DFT results

Na₃EuBr₆ [R3, #146]
functional: r2SCAN+rVV10
site moments (Eu): 6.26 μB

Ba₅PuN₄H₂ [Amm2, #38]
functional: DFT-r2SCAN
site moments (Pu): 3.44 μB

Fe₂Pt₈Ga [C2/m, #12]
functional: DFT-r2SCAN
site moments (Fe): 3.44 μB

Cs₂NiFe(CN)₆ [Fm3̄m, #225]
functional: DFT-r2SCAN
site moments (Ni): 1.69 μB
site moments (N): 0.03 μB

MnAl2AsO8 [Cmmm]
functional: r2SCAN+U
site moments (Mn): 2.52 μB

BaSr₄Ir [C2/m, #12]
functional: DFT-r2SCAN
site moments (Ba): 0.11 μB
site moments (Ir): 0.12 μB

TaMoSe₂S₂ [P6̄m2, #187]
functional: r2SCAN+rVV10
site moments (Ta): 0.25 μB

Eu₆UO₁₂ [R3̄, #148]
functional: DFT-r2SCAN
site moments (Eu): 5.96 μB

FePd₂Pt₆ [P4₂/mnm, #136]
functional: DFT-r2SCAN
site moments (Fe): 3.59 μB
site moments (Pd): 0.31 μB

C₄H₁₃N₃NiO₆V₂ [P1̄, #2]
functional: r2SCAN+rVV10
site moments (Ni): 1.56 μB

AgPt3O6 [Cmmm]
functional: DFT-r2SCAN
site moments (Ag): 0.23 μB

Sr₂YMg [P4mm, #99]
functional: DFT-r2SCAN
site moments (Y): 0.34 μB